AuSn4Sb3 (Pmn2_1)
functional: PET-MAD-S 1.6 (machine-learned potential)
incompressibility: 39 GPa

In2PAs (P4/mmm)
functional: DFT-PBEsol
incompressibility: 78 GPa

Sr4SnPbS6 (C2)
functional: SevenNet-l3i5 (machine-learned potential)
incompressibility: 50 GPa

actinium (Fm-3m)
functional: DFT-PBEsol
incompressibility: 26 GPa

Sc2Pb3Ge (Pm)
functional: DFT (r2SCAN)
incompressibility: 62 GPa

Ta2NbAl2 (P4/mbm)
functional: DFT-PBEsol
incompressibility: 178 GPa

Sr4Zn4Bi3AsF4 (I4mm)
functional: DFT-PBEsol
incompressibility: 48 GPa

ScCo2Al (Pm-3m)
functional: MACE-MPA-0 (machine-learned potential)
incompressibility: 154 GPa

Ni5As (C2/m)
functional: DFT-PBEsol
incompressibility: 205 GPa

Cu7Al3 (C2/m)
functional: DFT-PBEsol
incompressibility: 148 GPa

Sr2Pd2Ga (C2/c)
functional: MACE-MPA-0 (machine-learned potential)
incompressibility: 43 GPa

Cr2CoNi5 (I4/mmm)
functional: PET-OMat-S (machine-learned potential)
incompressibility: 190 GPa

LuLi4Ag (P6/mmm)
functional: PET-OMAD-S (machine-learned potential)
incompressibility: 29 GPa

La2FeAlC (P4/mmm)
functional: MACE-MPA-0 (machine-learned potential)
incompressibility: 72 GPa

CuGe2As3 (Imm2)
functional: PET-OMAD-S (machine-learned potential)
incompressibility: 68 GPa

BaBi2O4 (R-3m)
functional: rVV10
incompressibility: 63 GPa

Hf4CuZn (P4/mcc)
functional: DFT-PBEsol
incompressibility: 124 GPa

YLuCl6 (Fm-3m)
functional: PET-MAD-S 1.6 (machine-learned potential)
incompressibility: 38 GPa

SrCaMg2Hg4Al4 (C2/m)
functional: PET-MAD-S 1.6 (machine-learned potential)
incompressibility: 57 GPa

LaNiCuAl2 (P4/nmm)
functional: SevenNet-0 (machine-learned potential)
incompressibility: 87 GPa

Mn2Ni10Al3Ga (Amm2)
functional: MACE-MPA-0 (machine-learned potential)
incompressibility: 160 GPa

CrFe2Rh (I4/mmm)
functional: PET-OMat-S (machine-learned potential)
incompressibility: 147 GPa

MnNi3Zn2 (P-3m1)
functional: DFT (r2SCAN)
incompressibility: 163 GPa

Mg2Y2Rh4SnSi3 (Cm)
functional: PET-OMat-S (machine-learned potential)
incompressibility: 105 GPa